| Compound | Symmetry | System | Method | Result |
|---|---|---|---|---|
| monoclinic ordered Hf₀.₅Zr₀.₅O₂ | C2/m | - | DFT (r2SCAN) | formation enthalpy -3.7 eV per atom |
| triclinic (NH₄)₂Cd(NH₃)₂(C₂O₄)Cl₂ | P1̄ | - | r2SCAN+rVV10 | volumetric mass density 1.72 g/cm3; energy relative to competing phases 58 meV/atom; cohesive energy of the solid 3.81 eV per atom |
| hexagonal NaLiTlMgSbSe₄ | P6₃mc | - | DFT (r2SCAN) | volume per atom 25 Å3/atom |
| orthorhombic LuHf₂ZrN₅ | Cmc2₁ | - | DFT (r2SCAN) | bulk elastic modulus 220 GPa |
| hexagonal PdIn | P6/mmm | - | DFT (r2SCAN) | net magnetization 0.0 μ_B/atom |
| hexagonal Re₇CN₂ | P6̄m2 | rich: N | DFT (PBEsol) | surface energy of the most stable facet and termination in the N-rich limit 1.34 J/m²; work function of the most stable termination of the lowest-energy surface in the N-rich limit 6.65 eV |
| orthorhombic CaHf₂O₅ | Cmcm | - | hybrid DFT (HSE06) | theoretical band gap 6.4 eV |
| orthorhombic Ir₂SnSb | Pmmn | - | DFT (r2SCAN) | net magnetization 0.0 μ_B/atom |